- monoclinic Nb2Cr2CN in P21/m, monoclinic, point defect V_Cr^{0} (next to 1 C), 24-site supercell: r²SCAN density of electronic states g(E) within roughly 0.4 eV on either side of the Fermi level 0.450 states/eV per atom
- tetragonal TiCu in P4/nmm, tetragonal, point defect V_Cu^{0}, -1.5% biaxial (001) strain, 32-atom supercell, Cu-rich conditions: revPBE (remark: doubtful: it includes the strain energy of another functional's geometry) ΔEf 0.83 eV
- Ga4AlAs5 in Cm, (010) surface, 8.0 Å film: LDA surface energy per unit area 0.81 J m-2
- hexagonal Nb4C2PS(11-20) surface in P-6m2, hexagonal, thickness t = 5.0 Å: GGA-PBE average nearest-neighbor distance 2.238 Å, distance between the top and bottom atomic planes of the slab 3.926 Å, shortest interatomic distance 2.126 Å
- PtBiSb in R3: GGA-PBEsol ΔHf -0.37 eV/atom
- Nb3Sb in P42/mmc, neutral Nb-on-Sb antisite, under -2.4% of biaxial strain in the (001) plane, 32-atom cell: r²SCAN+SOC density of electronic states g(E) within roughly 0.4 eV on either side of the Fermi level 0.598 states/eV per atom
- beta-Si3N4 in P63/m, hexagonal, point defect Li_i^{0}, N-rich limit, 42-atom supercell: PET-OMat-S (machine-learned potential) ΔEf -0.31 eV
- monoclinic In3AlGaN2As3(010) surface in Cm, monoclinic, thickness t = 7.8 Å: r²SCAN (remark: doubtful: it includes the strain energy of another functional's geometry) surface energy per unit area 0.51 J m-2
- tetragonal Hf4SnGeSi2O16 in P-4m2, tetragonal: SevenNet-l3i5 (machine-learned potential) shear modulus (VRH average) 73.77 GPa, VRH-averaged elastic modulus E 197.2 GPa, highest Γ-point phonon frequency of the simulation cell 978.7 cm⁻¹, energy of mixing ΔE_mix (reference states: Hf2SnSiO8 and Hf2GeSiO8, both in space group I-4m2) 3.696 meV/atom, Hill-averaged Poisson ratio 0.336, polycrystalline longitudinal sound velocity 6.478 km/s
- trigonal ordered W0.5Mo0.5Al5 in P312, trigonal, point defect V_Al^{0} (site 4 of 5), pure-element reservoirs, 36-atom supercell: GGA-PBEsol ΔEf 2.04 eV
- rhombohedral In2Ga2AlAs5 in R3m, rhombohedral: SevenNet-0 (machine-learned potential) ΔHf -0.31 eV/atom
- Fe, (111) film, ~12 Å thick, outermost Fe replaced by Mn: GGA-PBEsol (remark: doubtful) net magnetic moment μ 2.10 μB/atom